Simulation summary

Within transition-state theory on r²SCAN+rVV10, the ligand transfer F* + SiCl4 → Cl* + SiFCl3, which hands Cl to a top Si atom (originally bonded to 3 O and 1 F) on α-cristobalite SiO$_{2}$(101) with 4.9 × 10¹⁴ F atoms per cm² (cell area 1.63 nm²) (remark: this method missed its lab check on barriers) is found to have a log10 of the rate of crossing the barrier in s⁻¹ (from the gas at 1 Torr, per free site, 150 °C) of -20.6, a log10 of the rate of crossing the barrier in s⁻¹ (from the gas at 1 Torr, per free site, 250 °C) of -16.5, a log10 of the rate of crossing the barrier in s⁻¹ (from the gas at 1 Torr, per free site, 350 °C) of -13.6, a log10 of the rate constant of crossing the barrier in s⁻¹ (from the adsorbed state, 150 °C) of -13.4, a log10 of the rate constant of crossing the barrier in s⁻¹ (from the adsorbed state, 250 °C) of -8.7 and a log10 of the rate constant of crossing the barrier in s⁻¹ (from the adsorbed state, 350 °C) of -5.4.
Within DFT (r2SCAN), the fluorine-fluorine pair (F$_\text{O}$–F$_\text{O}$) in monoclinic hafnium dioxide (charge 0, on the O site with 3 Hf at 2.04 to 2.14 Å, atom: F with 3 Hf at 2.15 to 2.58 Å, 1 F at 2.27 Å and 5 O at 2.50 to 2.72 Å, part of the defect) is found to have a Bader charge of F (ground state) of -0.79 e.
Within r²SCAN ΔSCF, an O atom (of a hydroxyl; neighbours Zn at 1.94 Å (which has 4 O), Zn at 2.13 Å (3 O), In at 2.17 Å (6 O); H at 0.972 Å; 0.97 Å from the defect) at interstitial H (charge -1; as a hydroxyl; nearest metals Zn at 2.4 Å, In at 2.5 Å, Zn at 2.5 Å, Zn at 2.9 Å and Ga at 3.1 Å) in InGaZnO$_{4}$ in a low-density amorphous state at 4.75 g/cm³ (remark: a learned potential made the glass; metals trap two of the electrons, and in HSE06 such forms are almost never as stable as charge +1; without the cell's charged background, about 0.2 eV higher per unit of positive charge) is found to have a core-level O 1s binding-energy shift (relative to its element's mean in the defect-free film) of 2.08 eV.
Within DFT (PBEsol), an isolated Mo adatom on Rh(111) under 1.5% biaxial tensile strain (remark: not checked against measurements) is found to have a hopping diffusion barrier in the easiest direction of 0.468 eV.
Ru(dmbd)(CO)3 adsorbed on Ru(10-15) (dmbd: 2,3-dimethylbutadiene) was studied in rev-vdW-DF2 (remark: this method missed its lab check), where its adsorption energy (negative if bound) equals -4.11 eV and its formation energy (against Ru(s), CH4(g), H2O(g) and H2(g)) equals 7.10 eV.
CH3COOH on the clean Mo(110) surface (undissociated, 0.89 molecules/nm²) was studied in r²SCAN+rVV10, where its deformation energy of the surface equals 0.21 eV, its deformation energy of the adsorbate equals 3.71 eV, its interaction energy of the deformed adsorbate and surface equals -5.86 eV and its nonlocal dispersion term of the adsorption energy equals -0.40 eV.
An I atom (bonded to Hf; one of 2 alike) of intact adsorbed HfI4 on bare Si(100), with buckled dimers (p(2×2)) (coverage 0.85 per nm²) was studied in r²SCAN ΔSCF on r²SCAN+rVV10 geometries (remark: its lab check passed, but had no case like this), where its core-level I 3d5/2 binding energy (from the vacuum level of the adsorbate-free surface, calibrated to one measured line) equals 624.01 eV.